DFT results

HSE06 hybrid DFT gives interstitial C near the interface between nitrided SiO2 and the polar faces of 4H-SiC (0.6 Å into the amorphous SiO2 from interface 2, the C face, (000-1), of 4H-SiC against nitrided SiO2, bonded to 2 C at charge +2, bonded to 1 C + 3 Si at charge -2) (remark: one site in one model; one charge is only metastable; includes a wider rearrangement of the stack; its depth differs with its charge; this method missed its lab check; includes rebonding) an E_vert(-2 → -1) − EV in 4H-SiC of 2.64 eV, a reorganization energy in the final charge state, q = -2 → -1 of 1.81 eV and an offset ΔQ of the potential energy minima in the configuration coordinate diagram, -1/-2 of 7.9 amu^½ Å.